Computed values

## CdGeSe3 [C2221]
HSE06 results
theoretical band-gap energy: 2.37 eV

## titanium dioxide-II
HSE06, of the electrons alone, at long wavelengths results
birefringence δ: 0.201
refractive index (RI): 2.431
measured: TiO2 (anatase, I41/amd): refractive index 2.55 (in air); TiO2 (rutile, P42/mnm): size of the birefringence 0.287 (at 589 nm)

## Na6Mg3As4S12 [F-43c], spin polarisation off
HSE06 results
atomic volume: 30.6 A^3/atom

## MoTc4Si3 [C2/m]
r2SCAN results
net magnetic moment μ: 0.00 μB per atom

## Ta3Nb3V2Ir8Ge8 [P-4], (001) surface
r2SCAN results
remark: may be polar
surface energy σ: 2.60 J/m²

## AgMg2AlTe4 [Pmn21]
HSE06+D3 results
net magnetic moment μ: 0.00 μB per atom

## ScZr6N8 [Fm-3m]
r2SCAN, with independent particles results
k (film, λ = 365 nm): 1.07
optical constant n of the film at a wavelength of 365 nm: 2.57

## SrCuSF [P4/nmm]
HSE06 results
κph(300 K) along a from HSE06 Boltzmann transport calculations: 2.47 W/m-K
lattice thermal conductivity κb at 300 K from HSE06 BTE calculations: 2.47 W/m-K
κL along c at 300 K (HSE06, phonon BTE): 1.38 W/m-K
phonon MFP at 50% of cumulative κL at 300 K from the HSE06 Boltzmann transport equation: 7.6 nm
κL,avg (300 K, isotopically pure, BTE, HSE06): 2.11 W/m-K
four-phonon scattering rate normalized to the total rate for heat-carrying phonons at 300 K (BTE at the HSE06 level): 21.1 %

## MoB2S4 [R-3m]
r2SCAN+rVV10 results
shear modulus: 45 GPa
Young's modulus of elasticity: 107 GPa

## CsZn2P2 [I4/mmm]
r2SCAN results
bulk modulus K: 37 GPa

## YIrN2 [R-3m]
r2SCAN results
bulk modulus K: 257 GPa

## Fe4AlSi3 [P4/mmm]
r2SCAN results
ΔHf: -0.29 eV/atom